r2SCAN+rVV10 gives an orthorhombic Cd3S2Se(010) slab (space group Fdd2, no. 43) (terminated by Cd2SeS over Cd) a mean in-plane tensile surface stress of 0.3 N/m. r2SCAN gives the (111) surface of NiCu3 (space group Pm-3m) (ending in NiCu3 over NiCu3) a mean in-plane tensile surface stress of 2.0 N/m. r2SCAN+U predicts that the (010) face of triclinic Y2V2O7 (yttrium vanadium oxide) (space group P-1, no. 2) (terminated by O over YO) has a mean in-plane tensile surface stress of 0.9 N/m. r2SCAN gives the (10-12) surface of Zr3CN2 (space group P-3m1) (ending in Zr3CN2 over Zr3CN2) a mean in-plane tensile surface stress of 3.2 N/m. r2SCAN predicts that an orthorhombic P2Si2Ti5(100) slab (space group Cmce, no. 64) (terminated by P over 2 Ti) has a mean in-plane tensile surface stress of 2.4 N/m. r2SCAN predicts that the (011) face of orthorhombic MnFe2B4 (manganese iron boride) (space group Immm, no. 71) (terminated by half a layer of Mn over B) has a mean in-plane tensile surface stress of 2.4 N/m. r2SCAN gives a tetragonal intermetallic LaNiPtGa2(100) slab (space group P4/nmm, no. 129) (terminated by LaNiPtGa2 over LaNiPtGa2) a mean in-plane tensile surface stress of 1.1 N/m. r2SCAN gives the (110) face of tetragonal Sc2MnRh5B2 (scandium manganese rhodium boride) (space group P4/mbm, no. 127) (terminated by half a layer of Mn over ScRh2) a mean in-plane tensile surface stress of 2.2 N/m. r2SCAN predicts that the (100) face of monoclinic Cs2Na3TlO4 (cesium sodium thallium oxide) (space group P21/c, no. 14) (terminated by Na over Na and 2 Cs) has a mean in-plane tensile surface stress of 0.5 N/m. r2SCAN+rVV10 gives a monoclinic AgBS2(11-1) slab (space group C2/c, no. 15) (terminated by S over B) a mean in-plane tensile surface stress of 0.1 N/m. r2SCAN predicts that the (110) face of orthorhombic BaTiO3 (barium titanium oxide) (space group C2221, no. 20) (terminated by BaO (out of Ba2Ti2O2) over 2 O, BaTi2O (out of Ba2Ti2O2) and 4 O) has a mean in-plane tensile surface stress of 0.8 N/m. r2SCAN+rVV10 predicts that a tetragonal intermetallic BaZnBi2(101) slab (space group I4/mmm, no. 139) (terminated by half a layer of Bi over Bi and Zn) has a mean in-plane tensile surface stress of 0.6 N/m. r2SCAN gives an orthorhombic AsS5Sc7(130) slab (space group Cmcm, no. 63) (terminated by ScAs (out of Sc3As) over 2 Sc (out of Sc3As) and 2 S) a mean in-plane tensile surface stress of 1.5 N/m. r2SCAN+U predicts that the (001) surface of Ba2CrO3F (space group P4/nmm) (ending in F over Ba) has a mean in-plane tensile surface stress of 0.5 N/m. r2SCAN gives the (10-10) face of hexagonal Sc3NiAl3Ge2 (scandium nickel aluminum germanide) (space group P-62m, no. 189) (terminated by Sc over Ge) a mean in-plane tensile surface stress of 1.5 N/m. r2SCAN predicts that the (10-10) face of trigonal Sr3Al2NbO9 (strontium aluminum niobium oxide) (space group P-3m1, no. 164) (terminated by half a layer of O over SrAlO, 2 O and SrNbO) has a mean in-plane tensile surface stress of -0.3 N/m. r2SCAN+rVV10 predicts that the (0001) face of trigonal Ca9Bi3N2 (calcium bismuth nitride) (space group P-3m1, no. 164) (terminated by Bi over 3 Ca) has a mean in-plane tensile surface stress of 0.7 N/m. r2SCAN+rVV10 gives a triclinic AlBi2BrCl4Se2(010) slab (space group P-1, no. 2) (terminated by half a layer of Br over Cl) a mean in-plane tensile surface stress of 0.0 N/m. r2SCAN predicts that the (112) surface of YAg2Si2 (space group I4/mmm) (ending in Si over YAg2) has a mean in-plane tensile surface stress of 1.5 N/m. r2SCAN+rVV10 predicts that a triclinic PS4Sc(010) slab (space group P-1, no. 2) (terminated by S over S and P) has a mean in-plane tensile surface stress of 0.1 N/m. r2SCAN predicts that the (001) surface of La6Ir2O (space group P21/c) (ending in half a plane of O over 2 La) has a mean in-plane tensile surface stress of 0.2 N/m. r2SCAN+rVV10 gives a tetragonal La2PS(100) slab (space group P4/mmm, no. 123) (terminated by half a layer of LaS over LaP) a mean in-plane tensile surface stress of 0.8 N/m. r2SCAN gives the (0001) surface of HfTiN2 (space group R-3m) (ending in half a plane of Ti over N) a mean in-plane tensile surface stress of -1.3 N/m. r2SCAN+rVV10 predicts that a triclinic C8H11NO7(1-10) slab (space group P-1, no. 2) (terminated by HO over O) has a mean in-plane tensile surface stress of 0.0 N/m. r2SCAN predicts that an orthorhombic Cu2Se3Si(110) slab (space group Cmc21, no. 36) (terminated by CuSiSe2 over Cu2Se2) has a mean in-plane tensile surface stress of 0.2 N/m. r2SCAN+rVV10 predicts that the (001) surface of CaY4Bi5 (space group Immm) (ending in half a plane of CaBi over Y) has a mean in-plane tensile surface stress of 0.7 N/m. r2SCAN gives the (0001) face of rhombohedral Sr7Nb6O21 (strontium niobium oxide) (space group R-3, no. 148) (terminated by Sr over 3 O) a mean in-plane tensile surface stress of -0.9 N/m. r2SCAN predicts that the (110) surface of Fe2VAl (space group Fm-3m) (ending in Fe2VAl over Fe2VAl) has a mean in-plane tensile surface stress of 2.7 N/m. r2SCAN predicts that the (114) face of orthorhombic Y3Zn4Si4 (yttrium zinc silicide) (space group Immm, no. 71) (terminated by Si over Si and Zn) has a mean in-plane tensile surface stress of 1.7 N/m. r2SCAN gives a rhombohedral C4NSc8(0001) slab (space group R-3m, no. 166) (terminated by half a layer of N over 3 Sc) a mean in-plane tensile surface stress of -1.4 N/m. r2SCAN gives an orthorhombic intermetallic Co3Sn2(101) slab (space group Pnma, no. 62) (terminated by Sn over Co2Sn) a mean in-plane tensile surface stress of 1.0 N/m. r2SCAN gives a hexagonal intermetallic GdAuSn(10-10) slab (space group P63mc, no. 186) (terminated by AuSn over 2 Gd) a mean in-plane tensile surface stress of 1.3 N/m.